DFT results

## monoclinic ordered Sc0.75In0.25N (#11), +1.5% strain along the [100] axis, no transverse cell relaxation
SCAN results
reciprocal of the direction-averaged inverse hole effective mass: 0.747 m_0

## monoclinic GaB4P5 (#8), [001]–[010] shear strain: +3.6%
PET-MAD-S 1.6 (machine-learned potential) results
energy difference ΔE with respect to the unstrained lattice: 5.812 meV/atom
shear stress: 3.995 GPa

## ZrTiO4 (P-3m1)
PBE+D3(BJ) results
elastic tensor component C33: 41.12 GPa
elastic tensor component C44: 4.46 GPa
VRH Poisson's ratio: 0.273

## Cs2VFeF8 (P2/c)
r2SCAN results
largest local spin magnetic moment μ_spin: 4.250 μ_B

## ScAlO3 perovskite, +2.4% (001) biaxial strain, out-of-plane dimension fixed
PBE results
calculated VBM–CBM gap: 4.53 eV

## tetragonal Sr2MnCoO6 (#123), [100]–[001] shear strain: +5.4%
PBE results
mean nearest-neighbour (NN) spacing: 2.055 Å
minimum first-shell coordination distance d_min of Co: 1.902 Å
first-shell Co bond distance (max.): 1.993 Å

## rhombohedral Ge5Si9 (#160), biaxially strained by -3% in the (0001) plane
PBEsol results
energy difference ΔE with respect to the unstrained lattice: 25.68 meV/atom
mean in-plane normal stress in the tension-positive convention: -6.644 GPa

## hexagonal Cs5AgTe3 (#189)
LDA results
calculated VBM–CBM gap: 0.99 eV

## K3SbTe4 (R3c)
PBEsol+D3(BJ) results
reciprocal of the direction-averaged inverse hole effective mass: 0.915 m_0

## orthorhombic KLi2FeO3 (#63)
PBE+U results
heat of formation: -1.87 eV/atom

## trigonal PbSi2CGe2 (#156), biaxially strained by +0.8% in the (0001) plane
rVV10 results
lattice parameter along the a axis: 3.303 Å
lattice parameter c: 12.66 Å
mass density: 5.842 g/cc
mean nearest-neighbour (NN) spacing: 2.294 Å
minimum first-shell coordination distance d_min of Ge: 2.406 Å
first-shell Ge bond distance (max.): 2.523 Å

## tetragonal ordered Si0.5Ge0.5 (#119)
PBE results
volume per atom: 17.3 Å³/atom